{"formula": "PbHfGe4O12", "sg": "C2/m, monoclinic", "case": "(112) surface", "xc": "HSE06, as a correction to r2SCAN+rVV10", "remark": "about 0.6 eV less on a face of like energy", "HSE06 ionisation potential (IP) [eV]": 9.06, "depth of the HSE06 conduction band edge below the vacuum level at the most stable surface [eV]": 6.15}